First-principles data

| crystal | space group | case | functional | result |
|---|---|---|---|---|
| AlB2-type YB₂ | P6/mmm | N_B, under -1% of biaxial strain in the (0001) plane, 1 in 16 | PBE | electronic DOS in a window of about ±0.4 eV centered on the Fermi energy 0.301 states/eV per atom |
| BiSb₃SeTe₅ | Cm | - | PBE+D3(BJ) | mean atomic volume 31 A^3/atom |
| Ni₂Cl₃Br | C2/m | atomically thin sheet, 1 layer | rev-vdW-DF2 | electron effective mass 1.77 mₑ |
| Cs2O | R-3m | (11-20) surface, 4.2 Å film | MACE-MPA-0 (machine-learned potential) | surface formation energy 0.1 J m-2 |